Formula  Symmetry  System  Theory  Remark  Result
bare TiN(100)  -  reaction MeSH → CH3S* + H* (by C-H scission, with the H going to the surface's N; MeSH = methanethiol), 1.16 nm² cell  optB88-vdW//r2SCAN+rVV10  not checked against measurements  reaction energy (from the separated reactants to the adsorbed products) 0.30 eV
c-In2O3  -  Al-C pair (Al_{In}–C_{O}), charge +4, C1 symmetry, local vibrational mode: the 3rd highest of 7 found about its light atoms  RPBE at r2SCAN's lattice  its lab check passed, but had no case like this; further local modes may be missing  harmonic wavenumber 800 cm-1
4H-SiC  -  Pt interstitial, total spin moment of 0 μB in the 0 charge state and 1 μB in the -1 charge state  HISS  such values missed their lab check  relaxation energy (charge 0, from the geometry of charge -1) 0.86 eV; Huang Rhys factor (charge 0, from the geometry of charge -1) 27; effective phonon energy (charge 0, along the 0/-1 configuration coordinate) 30 meV; effective phonon energy (charge -1, along the 0/-1 configuration coordinate) 31 meV; emission width at 0 K (hole capture at charge -1) 0.39 eV
Mo(110) (clean surface)  -  MoO2Cl2 adsorbed on a full inhibitor layer of benzenethiol (bound by PhSH → C6H5* + S* + ½ H2; 2.0 per nm²), less one molecule per cell,, 1.54 nm² surface unit cell, gas-phase pressure of 10 Pa  transition-state theory on optB88-vdW//r2SCAN+rVV10  not checked against measurements; with estimated vibrations  log10 of the equilibrium fractional coverage by the intact molecule, ignoring reactions (400 °C) 0.0
YAl3N4  Cm  Na incorporated on the Al sublattice, atomically ordered alloy, substitution at the 2a Wyckoff site, 4 neighbouring N atoms, average site–N distance 1.95 Å  r2SCAN with HSE06 band edges  the host's gap may be too narrow  transition level above valence band (0/-1) 1.25 eV; transition level below conduction band (0/-1) 2.46 eV; transition level above valence band (-1/-2) 1.51 eV; transition level below conduction band (-1/-2) 2.20 eV
AlCl3 adsorbed on hydroxylated wurtzite ZnO(0001), with 5.6 bridging OH per nm²  -  coverage 0.92 per nm², intact  r2SCAN+rVV10  not checked against measurements; partly dissociated, with a bond stretched by over 18%; the slab has an unscreened polarization field; counts from the monomer, though the vapour can be largely dimers; at best metastable, as a reacted form is lower in r2SCAN+rVV10; a bond of the surface opens  adsorption energy (negative if bound) -3.95 eV
gas-phase dissociative ionization e⁻ + EtPO3H2 → CH3CHP(O)(OH)2 + H⁺ + 2 e⁻  -  parent molecule: ethylphosphonic acid  B2GP-PLYP-D3(BJ)//ωB97X-D3(BJ)  not checked against measurements  thermochemical threshold energy at 0 K 17.70 eV
ZnTe  F-43m  C on Zn's site  r2SCAN+rVV10 with HSE06 band edges  spin-orbit coupling matters here, and is left out; a charge may not be stable  transition level above valence band (+2/+1) 0.11 eV; transition level below conduction band (+2/+1) 2.21 eV
unsupported 8-cation-layer (110) slab cleaved from ferroelectric o-HfO2 (Pca21)  -  bulk P along [001], HF surface density of 1 per 36 Å² on each of the two faces  PBEsol on r2SCAN+rVV10 geometries  not checked against measurements; sensitive to the arrangement of H  magnitude of the difference between its faces' vacuum levels 0.01 eV
wurtzite GaN alloyed with Mg and Nb at 33.3% and 16.7% of the cation sites, respectively  -  zero pressure, one Ga24Mg16Nb8N48 SQS  r2SCAN+rVV10  not checked against measurements  lattice constant a 3.300 Å; lattice constant c 5.190 Å
monoclinic (P21/c) Hf0.5Zr0.5O2 with Fe on 18.8% of the cation sites and compensating vacancies on 4.69% of the O sites  -  stress-free, one quasi-random Hf13Zr13Fe6O61 cell  PBEsol  not checked against measurements; an electronic state is unsure  energy relative to the polar Pca21 phase -66.1 meV per formula unit
reaction Rh(C2H4)2Cp(g) + 9 NH3(g) → Rh(s) + 9 HCN(g) + 31/2 H2(g)  -  -  r2SCAN+rVV10//rev-vdW-DF2  this method missed its lab check, putting depositions too far uphill  electronic reaction energy 20.75 eV; reaction free energy with each gas at 1 bar (200 °C) 8.11 eV; reaction free energy with each gas at 1 bar (300 °C) 6.21 eV; reaction free energy with each gas at 1 bar (400 °C) 4.26 eV
β1-Cu3Al  Fm-3m  -  RPBE  not checked against measurements; the lattice has imaginary phonons at 295 K in one or more functionals  product ρλ of resistivity and mean free path (constant mean free path) 7.38 ×10⁻¹⁶ Ω m²
Al3Sc  Pm-3m  H bound to the Sc vacancy, 4 Al and 1 Sc around the hydrogen atom  r2SCAN  -  shortest H-Al distance 1.91 Å; shortest H-Sc distance 2.01 Å; distance of H from the nearest ideal Al site (an occupied one) 1.88 Å; distance of H from the nearest vacated Sc site 2.1 Å
α-cristobalite SiO2(101) with 4.9 OCH3 per nm²  -  reaction SiMe3(NMe2) → SiMe3* + NMe2* (opening one of the surface's Si-O bonds; SiMe3(NMe2) = (dimethylamino)trimethylsilane), 1.63 nm² cell  r2SCAN+rVV10  this method missed its lab check on barriers; a lower path may exist  transition-state energy (relative to the separated reactants) 2.57 eV
gas-phase ion-pair formation e⁻ + c-C6H12 → C6H11⁺ (SMILES [CH]1CCCCC1) + H⁻ + e⁻  -  parent molecule: cyclohexane  B2GP-PLYP-D3(BJ)//ωB97X-D3(BJ)  not checked against measurements  thermochemical threshold energy at 0 K 10.60 eV
pyridine adsorbed on bare In0.5Ga0.5As(110)  -  coverage 0.69 × 10¹⁴ cm⁻², molecular state  rev-vdW-DF2//r2SCAN+rVV10  the same calculation in r2SCAN+rVV10 missed its lab check; the alloy is an ordered stand-in  adsorption energy (negative if bound) -1.11 eV
Ru(Me-amd)(CO) adsorbed on Ru(0001) precovered with 9.8 O per nm²  -  1.02 nm² cell, Me-amd: N,N'-dimethylacetamidinate  r2SCAN+rVV10//rev-vdW-DF2  the same calculation in rev-vdW-DF2 missed its lab check on clean surfaces  formation energy (against Ru(s), CH4(g), NH3(g), H2O(g) and H2(g)) 6.59 eV
amorphous In-Ga-Zn-O (In:Ga:Zn = 1:3:2)  -  O atom (bonded to 1 In, 1 Ga and 1 Zn; 2.70 Å from the defect) at an O vacancy holding one H (charge +1; as H on metal; the missing O was bonded to 2 Ga and 1 Zn; nearest metals Ga at 2.0 Å, Ga at 2.0 Å, Zn at 2.9 Å, Ga at 3.2 Å and Ga at 3.3 Å)  LAK on r2SCAN geometries  such values missed their lab check; a learned potential made the glass  quadrupole coupling C_Q of ¹⁷O 4.73 MHz
diamond cubic Si  Fd-3m  Al-Co pair (Al_{Si}–Co_{i}), charge 0, spin 1, about C3v symmetry, nucleus: Si with 4 Si at 2.35 to 2.36 Å, 4.53 Å from the atom with the most spin, mean of 3 alike  PBEsol on HSE06 geometries  -  net spin on the atom (in its Voronoi cell) 0.007 electrons
gaseous GeCl2(OMe)  -  name: dichloro(methoxo)germanium  ωB97M-V//ωB97X-D3(BJ)  -  change in the cation's energy on relaxing from the neutral's geometry -1.20 eV; change in the anion's energy on relaxing from the neutral's geometry -1.08 eV
amorphous In-Ga-Zn-O (In:Ga:Zn = 2:2:1)  -  In atom (bonded to 6 O at 2.12 to 2.34 Å) (the higher in coupling of 2 such), quenched structure 7, no defects  LAK on r2SCAN geometries  such values missed their lab check, which had only other elements; a learned potential made the glass  quadrupole coupling C_Q of ¹¹⁵In 163 MHz
the gas-phase ligand exchange WF6 + BCl3 → WClF5 + BCl2F  -  -  CCSD(T)//ωB97X-D3(BJ)  not checked against measurements; its basis overbinds saddles with such heavy atoms, so the barrier is probably too low  transition-state enthalpy at 298 K (relative to the separated reactants, singlet path, step 1 of 2) 77.9 kJ/mol
Ni substituting for Si at the asymmetric 104° grain boundary (2 -3 5)/(-1 0 -1) in MnP-type NiSi  -  lowest-energy configuration found, 3.16 antisites/nm²  PBEsol + Landauer transport  the same calculation in r2SCAN missed its lab check on pure metals' clean boundaries; a lower structure may exist; may not be converged  specific resistance 1.75 fΩ m²; mean electron reflection probability (incident from the (2 -3 5) grain) 49.7 %; mean electron reflection probability (incident from the (-1 0 -1) grain) 53.5 %; Landauer conductance per area 0.2940 ×10¹⁵ S/m²